Computed values

formula; symmetry; case; method; remark; quadrupolar coupling constant χ of oxygen-17 [MHz]; Voronoi spin population of the atom [electrons]
alpha-quartz SiO2; P3221; N on O's site next to P on Si's site, charge -1, spin 1/2, about C1 symmetry, nucleus: O with 1 Si at 1.60 Å and 1 P at 1.79 Å, 1.79 Å from the atom with the most spin; r²SCAN on HSE06 geometries; this charge is never the stable one; -5.15; 0.194
monoclinic HfO2; P21/c; vacancy of Hf, charge -1, spin 1/2, about C1 symmetry, nucleus: O with 2 Hf at 1.91 to 1.96 Å, 2.55 Å from the atom with the most spin; r²SCAN on HSE06 geometries; the state is in doubt; 1.19; 0.033